Formula	System	Method	Remark	Activation barrier from the adsorbed reactant [eV]	Reverse activation barrier from the separately adsorbed products [eV]
the reaction CH3OH* → CH2OH* + H* on Mo(321) precovered with 1.2 PhEt per nm²	1.67 nm² cell, PhEt: ethylbenzene	r2SCAN+rVV10//rev-vdW-DF2	the same calculation in rev-vdW-DF2 missed its lab check on clean surfaces' barriers	0.65	1.49